AlLuS3 in Pnma, #62 / DFT (r2SCAN) / enthalpy of formation -1.78 eV atom⁻¹
TaWSi4 in C2/m / DFT (r2SCAN) / enthalpy of formation -0.35 eV atom⁻¹
InNiSn in R-3m, #166 / DFT (r2SCAN) / enthalpy of formation -0.19 eV atom⁻¹
CsAcO2 in P-3m1 / r2SCAN+rVV10 / enthalpy of formation -2.73 eV atom⁻¹